C14 HfMn2 (P63/mmc) by r2SCAN+rVV10 -> Hf spin magnetic moment m_s 0.21 Bohr magnetons, Mn spin magnetic moment m_s 3.10 Bohr magnetons
C15 HfCo2 (Fd-3m) by OFR2 -> Hf spin magnetic moment m_s 0.13 Bohr magnetons, Co spin magnetic moment m_s 0.89 Bohr magnetons
C15 HfZn2 (Fd-3m) by RPBE -> Hf spin magnetic moment m_s 0.50 Bohr magnetons
B2 HfCo (Pm-3m) by r2SCAN+D3 -> Hf spin magnetic moment m_s 0.17 Bohr magnetons, Co spin magnetic moment m_s 1.42 Bohr magnetons